Calculated properties

When gaseous MoH2Cl⁻ (quintet, anion of: chlorodihydridomolybdenum) is calculated with ωB97X-D3(BJ), the zero-point energy is 0.286 eV.
When clean RuAl(110) with adsorbed NbCl5 (molecular adsorption, coverage 1.00 nm⁻²) is calculated with r2SCAN+rVV10 (remark: at best metastable, as a reacted form is lower in r2SCAN+rVV10), the deformation energy of the surface is 0.76 eV, the deformation energy of the adsorbate is 2.09 eV, the interaction energy of the deformed adsorbate and surface is -6.83 eV, the nonlocal dispersion term of the adsorption energy is -0.75 eV, the zero-point energy change on adsorption is 0.02 eV and the highest harmonic wavenumber of the adsorbate is 343 cm-1.
We ran r2SCAN+rVV10 on the band of the O-H stretch of hydrogen-bonded OH bonded to two Al (2 modes per cell) at the reacting site before the step O-H* + HfI4 → O-HfI3* + HI on α-Al2O3(0001) (hydroxylated, bridging OH: 15.3 nm⁻²) (A_cell = 1.4 nm²) (remark: such values missed their lab check in r2SCAN+rVV10) and found that its harmonic wavenumber of the band's lowest mode is 3581 cm-1 and its harmonic wavenumber of the band's highest mode is 3586 cm-1.
We ran optB88-vdW//rev-vdW-DF2 on the reaction Ti(CH3CH(CH3)O)* → Ti* + CH3CH(CH3)O* on Si-terminated C54-TiSi2(111) (remark: the same calculation in rev-vdW-DF2 missed its lab check; no saddle was found on the path) and found that its energy of the proposed path's top above the adsorbed reactant is 1.20 eV.